Simulation summary

When Au_Mg in MgO (magnesia) (charge +2, spin 1/2, about D4h symmetry, nucleus: Mg with 6 O at 2.05 to 2.18 Å, 3.04 Å from the atom with the most spin, mean of 8 alike) is calculated with PBEsol on HSE06 geometries, the quadrupole coupling eQVzz/h of ²⁵Mg is 2.48 MHz and the net spin on the atom (in its Voronoi cell) is -0.002 electrons.